We ran DFT (PBEsol) on the (100) face of RhCu<sub>3</sub> (space group I4/mmm) (7.3-Å-thick slab) and found that its surface energy per unit area is 2.07 J m-2.

When a neutral missing sodium atom in ThNa2F6 (space group P321, #150) (pure-element reservoirs, 27-atom supercell) is calculated with r2SCAN+D3(BJ), the E<sub>f</sub> is 7.40 eV.

When V<sub>Cu</sub><sup>0</sup> in TiNi<sub>4</sub>Cu (space group F-43m) (supercell of 24 atoms) is calculated with hybrid DFT (HSE06), the N(E) within ~0.4 eV of E<sub>F</sub> is 0.473 states/eV per atom.

We ran DFT (PBEsol) on Ca6NiSb2 (space group P-62m) and found that its atomic volume is 28.6 A^3/atom.

When a (010) slab of CaNiAl (thickness ≈ 8 Å, indices referred to the ordered cell, Pd substituted for the outermost Ni) is calculated with HSEsol, the N(E) within ~0.2 eV of E<sub>F</sub> is 0.303 states/eV per atom.

When Rb2CoF4 (space group I4/mmm) is calculated with DFT (PBEsol), the net spin moment is 0.43 Bohr magnetons per atom.

When the (11-20) face of NaFeO<sub>6</sub>I (space group P312) (10.0-Å-thick slab) is calculated with PBEsol+U, the VBM depth below vacuum is 6.55 eV.

When K<sub>2</sub>AgSb (space group Cmcm) is calculated with DFT (r2SCAN), the bulk elastic modulus is 20 GPa.

When the (110) face of Sr<sub>2</sub>OsH<sub>6</sub> (space group Fm-3m) (10.7-Å-thick slab) is calculated with AM05, the CBM depth below vacuum is 1.25 eV.

When Sn substituting for As (next to 4 Al) in InAl3As2Sb2 (space group P3m1) (1 in 8) is calculated with DFT (r2SCAN), the lattice constant a is 4.249 angstrom, the c-axis lattice parameter is 14.21 angstrom, the mean distance between the dopant and its 4 nearest neighbours is 2.616 angstrom and the volumetric strain based on volume per atom is 1.411 %.

We ran DFT (PBEsol) on Mo<sub>Nb</sub> in NbPd<sub>3</sub>Zn<sub>2</sub> (space group P4/mmm) (site fraction 1/4) and found that its N(E) within ~0.4 eV of E<sub>F</sub> is 0.420 states/eV per atom.

We ran DFT (PBEsol) on the (10-11) face of Mg<sub>7</sub>In<sub>2</sub> (space group P-31m) (8.1-Å-thick slab) and found that its surface energy per unit area is 0.72 J m-2.